Crystal	Space group	Functional	Result
PbInTe	R$\bar{3}$m, rhombohedral	HSE06 with spin-orbit coupling	spin–orbit lowering of the HSE06 gap E$_g$ 0.00 eV; band gap calculated using HSE06 without spin–orbit coupling 0.00 eV
Sb$_2$SiTe$_4$	R$\bar{3}$m, rhombohedral	HSE06 with spin-orbit coupling	spin–orbit lowering of the HSE06 gap E$_g$ 0.28 eV; band gap calculated using HSE06 without spin–orbit coupling 0.28 eV
K7P3	P21/m	HSE06 with spin-orbit coupling	spin–orbit lowering of the HSE06 gap E$_g$ 0.00 eV